Computed values

formula  symmetry  system  method  remark  net spin magnetization integrated over the cell [μB]  maximum site-projected spin moment [μB]
iron trigallide (FeGa₃)  P4₂/mnm  Pb replacing Ga (2-fold site), x_Pb = 4.17%  r2SCAN meta-GGA  doubtful  1  0.782
cotunnite hafnium oxide  -  Gd replacing Hf, 1 of 8 replaced  HSE06 hybrid DFT  doubtful  6.25  6.906
YScCu₂O₂Se₂  P4mm  neutral Cu-on-Se antisite defect (site 2 of 2), calculated in a cell of 32 atoms  DFT-LDA  doubtful: the moment doesn't fit the electron count, so bands are partly filled on this k-mesh  0.535  0.043
Cs₂SeF₄Cl₂  I4/m  S replacing Cl, 1 of 8 replaced  DFT-LDA  -  1  0.327
Ga2TeSe  P-1  Cd substituting for Ga (site 3 of 4), 1 in 16  DFT-LDA  doubtful  0.000  0.000
magnesium boron nitride (Mg₃BN₃)  P4/mmm  Sb replacing Mg (5-fold site), 1 of 24 replaced  r2SCAN+rVV10  doubtful  0.115  0.003
β-HgS  F-43m  Co substituting for Hg, 1 in 16  r2SCAN meta-GGA  -  2.926  2.386
MgPt₃O₆  Cmmm  Li replacing Mg, 1 of 4 replaced  AM05  doubtful  0.004  0.001
ScMnRh₆  Pmmm  neutral Sc-on-Mn antisite defect, calculated in a cell of 32 atoms  HISS  -  4.399  4.370
thortveitite-type scandium pyrogermanate  -  vanadium replacing Ge, x_V = 25%  MS1  -  1  0.951
CoHfF₆  Fm3̄m  Fe replacing Co, 1 of 4 replaced  r2SCAN+rVV10  -  13  3.849
orthorhombic LaInO3  Pnma  As substituting for O (3-fold site), 1 in 24  DFT (PBEsol)  -  1  0.385